First-principles data

near-interface Si dangling bond with three O neighbours in SiO₂ on the polar 4H-SiC surfaces, 4.6 Å into the amorphous SiO2 from interface 1, the Si face, (0001), of 4H-SiC against SiO2, total charge 0, reaction: Si• + HCl → Si-Cl + H by r²SCAN + harmonic transition-state theory (remark: one path at one site in one model; only H's modes are counted, with one too many at the saddle; no tunnelling; not checked against measurements) => forward H/D kinetic isotope effect at 125 °C 1.7, forward H/D kinetic isotope effect at 400 °C 1.3, H/D KIE for the reverse step at 125 °C 0.8, H/D KIE for the reverse step at 400 °C 0.9
TiN(111) covered by 2/3 ML O + 1/3 ML OH, both on the N sites that continue the bulk lattice, C atom (bonded to 2 C and O) of intact adsorbed hexafluoroacetylacetone (enol), coverage = 1.08/nm2 by PBEsol ΔSCF on r²SCAN+rVV10 geometries (remark: not checked against measurements; an idealized termination; a bond of the surface opens) => core-level C 1s binding-energy shift (relative to C bonded to O and 2 C in gaseous Hhfac, 1.31, 1.36 and 1.52 Å from its heavy neighbours, after adding the adsorbate-free surface's work function) -4.63 eV
low-density amorphous InGaZnO₄ (5.24 g/cm³), In atom (with a share of the trapped electrons; neighbours O at 2.08, 2.20, 2.25 and 2.32 Å; nearest metal In at 2.74 Å; 4.47 Å from the defect) at interstitial H (charge -1; as a hydroxyl; nearest metals Zn at 2.5 Å, In at 2.7 Å, In at 2.7 Å, Zn at 3.1 Å and In at 3.3 Å) by HSE06 on r²SCAN geometries (remark: such values missed their lab check, which had only other elements; a learned potential made the glass; it may ionize in a larger cell; metals trap two of the electrons, and in HSE06 such forms are almost never as stable as charge +1; includes a lasting rearrangement of the glass) => nuclear quadrupole interaction constant C_Q(¹¹⁵In) -386 MHz, electric field gradient asymmetry parameter 0.61
scandium trialuminide (Pm3̄m), Nᵢ defect, p(NH₃) = p(H₂) = 1 bar, assuming no compound formation by r²SCAN+rVV10 on rescaled r²SCAN geometries (remark: not checked against measurements; beyond the dilute limit, so only a formal value) => log10 of the equilibrium concentration of dissolved N in atoms per host atom at 100 °C 2.6, log10 of the equilibrium concentration of dissolved N in atoms per host atom at 400 °C 2.0, log10 of the equilibrium concentration of dissolved N in atoms per host atom at 800 °C 1.9
gas-phase reaction VI4 + H2O → VI3(OH) + HI by PBE0-D3(BJ) (remark: not checked against measurements) => reaction enthalpy ΔH_r at T = 298 K 16.6 kJ mol⁻¹, entropy of reaction, ΔS_rxn (T = 298 K, P = 1 bar) 21 J/(mol K)
Zr on W's site beside an adatom of H in free-standing monolayer 2H-WS2 by rev-vdW-DF2 (remark: the same atoms are lower as another defect; not checked against measurements) => formation energy when neutral (from hcp Zr, H2 gas and bcc W) -0.07 eV
clean W(110), reaction PhSH → S* + C6H5* + H* (in which further bonds part too; PhSH = benzenethiol), cell footprint 1.13 nm² by rev-vdW-DF2//r²SCAN+rVV10 (remark: r2SCAN+rVV10 missed its lab check on barriers; a lower path may exist) => activation energy E_a referenced to the adsorbed state 0.37 eV, E_TS − E(separated reactants) -2.97 eV
amorphous In-Ga-Zn-O (In:Ga:Zn = 1:1:4), O atom (bonded to 1 Ga and 2 Zn; 3.66 Å from the defect) at an O vacancy holding one H (charge +1; as H on metal; the missing O was bonded to 1 Ga and 2 Zn; nearest metals Zn at 1.9 Å, Ga at 1.9 Å, Zn at 2.3 Å, Zn at 3.5 Å and In at 3.6 Å) by LAK on r²SCAN geometries (remark: such values missed their lab check; a learned potential made the glass) => ¹⁷O C_Q 3.63 MHz